Calculated properties

Formula; Case; Method; Remark; out-of-plane E-field in the film (negative if depolarizing) [MV/cm]
a shorted capacitor of wurtzite Ga0.67Sc0.33N (0001) between Mo(110) electrodes; 8 cation planes thick, ordered alloy with zigzag chains of the rarer cation, bcc Mo strained to fit the film, single domain; PBEsol on r2SCAN+rVV10 geometries; "not checked against measurements; the electrode is strained by up to 5.2%; an interface reacted"; 0.5
a shorted capacitor of tetragonal (P4mm) BaTiO3 (001) between VN(001) electrodes; 16 cation planes thick, ending in TiO2 below and BaO above, rock-salt VN strained to fit the film, abrupt single-domain model, polarized toward the top interface; PBEsol on r2SCAN+rVV10 geometries; "not checked against measurements; carriers spilled into the film in r2SCAN+rVV10, so barriers and fields reflect a pinned band edge, not the interface"; 0.3
short-circuited MoN(0001)/Zn₀.₆₇Mg₀.₃₃O(0001)/MoN(0001) capacitor with a wurtzite film and Mo-terminated electrodes; 8 cation planes thick, ordered alloy with zigzag chains of the rarer cation, NiAs-type MoN strained to fit the film, single domain; LDA on r2SCAN+rVV10 geometries; "not checked against measurements; an interface reacted; carriers spilled into the film in r2SCAN+rVV10, so barriers and fields reflect a pinned band edge, not the interface"; -2.0
MFM capacitor at 0 V (ferroelectric: Pca21 Hf₀.₅Zr₀.₅O₂ (111), both electrodes: Ir (111)); 6 cation planes thick, ordered alloy, fcc Ir strained to fit the film, abrupt single-domain model, polarization counted from cubic fluorite, with 1/2 F added for each outermost cation at its top interface, polarized away from the top interface; RPBE on r2SCAN+rVV10 geometries; not checked against measurements; -0.1
(0001)-oriented wurtzite Ga₀.₆₇Sc₀.₃₃N between short-circuited carbon-terminated TaC(111) electrodes; 8 cation planes thick, ordered alloy with zigzag chains of the rarer cation, rock-salt TaC strained to fit the film, abrupt single-domain model; LDA on r2SCAN+rVV10 geometries; not checked against measurements; 1.5
ferroelectric orthorhombic (Pca2_1) Hf₀.₅Zr₀.₅O₂(001) sandwiched between RuAl(110) electrodes under short-circuit conditions; 8 cation planes thick, ordered alloy, CsCl-type RuAl strained to fit the film, abrupt single-domain model, polarization counted from cubic fluorite, with 1/2 N added for each outermost cation at its top interface, polarized away from the top interface; TASK on r2SCAN+rVV10 geometries; not checked against measurements; -0.4
short-circuited capacitor of tetragonal P4mm PbTiO₃ (001) between a SrO-terminated SrRuO₃(001) bottom electrode and a SrO-terminated SrMoO₃(001) top electrode; 17 cation planes thick, ending in TiO2, cubic perovskite SrRuO3 and cubic perovskite SrMoO3 strained to fit the film, abrupt single-domain model, polarized away from the top interface, reached by spontaneous reversal from the opposite polarity; r2SCAN+rVV10; "not checked against measurements; carriers spilled into the film in r2SCAN+rVV10, so barriers and fields reflect a pinned band edge, not the interface"; -3.4
polar Pca2_1 Hf₀.₅Zr₀.₅O₂(001) slab between the (111) faces of two rhodium electrodes shorted together; 8 cation planes thick, ordered alloy, fcc Rh strained to fit the film, abrupt single-domain model, polarization counted from cubic fluorite; PBEsol on r2SCAN+rVV10 geometries; "not checked against measurements; the electrode is strained by up to 5.4%"; 3.1